DFT results

Calculations on a Ru substitutional on Nb (RuNb) in NbN [P-6m2] with r²SCAN (remark: not checked against measurements) yield a solution energy (against bulk Ru and bulk Nb) of 3.82 eV. Calculations on the helium–tungsten neutral-atom pair in isolation (lowest electronic state found, classical scattering, repulsive part of the potential, W projectile on a stationary He target, lab-frame energy) with scalar-relativistic r²SCAN (remark: not checked against measurements) yield a nuclear stopping cross section (at 4693 eV) of 340 eV Å², a nuclear stopping cross section (at 14079 eV) of 531 eV Å², a nuclear stopping cross section (at 46930 eV) of 761 eV Å² and a nuclear stopping cross section (at 140790 eV) of 918 eV Å². Calculations on CH3CCH on Al-terminated γ-TiAl(110) with detailed balance with unit sticking on optB88-vdW//rev-vdW-DF2 (remark: the same calculation in rev-vdW-DF2 missed its lab check on binding energies) yield a log10 of the desorption rate constant in s⁻¹ (200 °C) of -7.9, a log10 of the desorption rate constant in s⁻¹ (300 °C) of -3.5 and a log10 of the desorption rate constant in s⁻¹ (400 °C) of -0.4. Calculations on CH3CO* + O* -> CH2CO* + OH* on Ir (111) with harmonic transition-state theory on optB88-vdW//rev-vdW-DF2 (remark: the same calculation in rev-vdW-DF2 missed its lab check on barriers; the barrier may be too low, as DFT didn't follow the whole path) yield a log10 of the forward rate constant in s⁻¹ (200 °C, per site at unit coverages) of -0.7, a log10 of the forward rate constant in s⁻¹ (300 °C, per site at unit coverages) of 1.5, a log10 of the forward rate constant in s⁻¹ (400 °C, per site at unit coverages) of 3.0 and a log10 of the backward rate constant in s⁻¹ (300 °C, per site at unit coverages) of 7.3. Calculations on an O atom (bonded to 2 In and 1 Ga at 1.82 to 2.12 Å) in amorphous 3:1:2 indium-gallium-zinc oxide (defect-free, melt-quenched sample 1) with r²SCAN with semicore states (remark: such values missed their lab check; a learned potential made the glass) yield a quadrupole coupling C_Q of ¹⁷O of 5.39 MHz. Calculations on an O atom (bonded to 1 In and 2 Zn; 3.54 Å from the defect) at interstitial H (charge +1; as a hydroxyl; nearest metals Zn at 2.5 Å, Zn at 2.6 Å, In at 2.8 Å, Zn at 2.8 Å and Zn at 2.9 Å) in amorphous 1:1:2 indium-gallium-zinc oxide with r²SCAN (remark: such values missed their lab check; a learned potential made the glass) yield a quadrupole coupling C_Q of ¹⁷O of 5.03 MHz and a field-gradient asymmetry η of 0.39. Calculations on an O atom (of a hydroxyl; neighbours Ga at 1.97 Å (which has 4 O), In at 2.23 Å (5 O), In at 2.58 Å (6 O); H at 0.993 Å; 0.99 Å from the defect) at interstitial H (charge -1; as a hydroxyl; nearest metals Ga at 2.3 Å, Ga at 2.5 Å, In at 2.7 Å, In at 2.9 Å and Ga at 2.9 Å) in amorphous InGaZnO4 (cooled at 3 K/ps) with LAK on r²SCAN geometries (remark: such values missed their lab check; a learned potential made the glass; it may ionize in a larger cell; metals trap two of the electrons, and in HSE06 such forms are almost never as stable as charge +1; includes a lasting rearrangement of the glass) yield a quadrupole coupling C_Q of ¹⁷O of 4.50 MHz and a field-gradient asymmetry η of 0.83. Calculations on layer of N adatoms on the (110) surface of CoSi2 with mixed Co-Si termination (periodic surface cell of 1.21 square nanometres) with RPBE//rev-vdW-DF2 (remark: not checked against measurements) yield a mean formation energy per adsorbate (0.8 per nm², against N2(g)) of 0.13 eV.